Calculated properties

IrFeNa2O6 (space group Cm, no. 8)
functional: r²SCAN+U
C11: 225 GPa
C12: 75.0 GPa
C13: 92.8 GPa
C22: 242 GPa
C23: 94.5 GPa
C33: 229 GPa

PaHBr2 (space group P63/mmc, no. 194)
functional: r²SCAN+rVV10
Pa-site μ_spin magnitude (incl. SOC): 1.09 μ_B
total ms (with SOC): 1.94 μB per formula unit

GaPt2Sc2Ge3 (space group Cm, no. 8)
functional: DFT-r2SCAN
(ρλ)_max (worst transport axis): 48.9 ×10⁻¹⁶ Ω m²

Au4Pt3La2 (space group Fmmm, no. 69)
functional: DFT-r2SCAN
imaginary part of the dielectric constant due to interband transitions at 0.5 eV: 54
imaginary part of the dielectric constant due to interband transitions at 0.75 eV: 45
imaginary part of the dielectric constant due to interband transitions at 1 eV: 34
imaginary part of the dielectric constant due to interband transitions at 1.25 eV: 32
imaginary part of the dielectric constant due to interband transitions at 1.5 eV: 30
imaginary part of the dielectric constant due to interband transitions at 2 eV: 25

PdNiZnO4 (space group Imma, no. 74)
functional: r²SCAN+U
bulk modulus: 176 GPa

Ga4InIrLa (space group P4/mmm, no. 123)
functional: DFT-r2SCAN
spectral position of the reflectivity minimum: 520 nm
reflectance at the dip minimum: 46 %

CoY3Si2 (space group Pnma, no. 62)
functional: DFT-r2SCAN
(ρλ)_max (worst transport axis): 112 ×10⁻¹⁶ Ω m²
current spin polarization: 44 %

CdSrP2O7 (space group P21/c, no. 14)
functional: DFT-r2SCAN
electric field gradient (EFG) Vzz at strontium nuclei: -1.46 ×10²¹ V/m²
Sr quadrupolar asymmetry parameter ηQ: 0.87
magnitude of CQ(Sr): 10.8 MHz
position of the highest-frequency peak in the strontium NQR spectrum: 1.68 MHz
electric field gradient (EFG) Vzz at cadmium nuclei: 12.4 ×10²¹ V/m²
Cd quadrupolar asymmetry parameter ηQ: 0.30

CuRhMg2Ba4 (space group P-6m2, no. 187)
functional: r²SCAN+rVV10
average atomic basin volume of barium from Bader analysis: 49.5 Å³
average atomic basin volume of magnesium from Bader analysis: 17.3 Å³
average atomic basin volume of rhodium from Bader analysis: 46.3 Å³
average atomic basin volume of copper from Bader analysis: 41.1 Å³

MnSbF2 (space group R-3m, no. 166)
functional: r²SCAN+U+rVV10
Re(ε) at 633 nm: -0.57
Im(ε) at 633 nm: 2.3

Zn3Ag3Mg2 (space group Pmmm, no. 47)
functional: DFT-r2SCAN
average atomic basin volume of magnesium from Bader analysis: 5.8 Å³
average atomic basin volume of silver from Bader analysis: 22.3 Å³
average atomic basin volume of zinc from Bader analysis: 17.5 Å³

InHg2TlBr4 (space group P1, no. 1)
functional: r²SCAN+rVV10
shortest In–Br bond length: 2.50 Å
Hg–Hg nearest-neighbor distance: 3.17 Å
shortest Tl–Hg bond length: 3.18 Å